First-principles data

formula, space group, case, theory, atomic volume [Å³/atom]
Ga4CdSb4Se, No. 160, ε_biax = +1.6% in the (0001) plane, N12, 29.3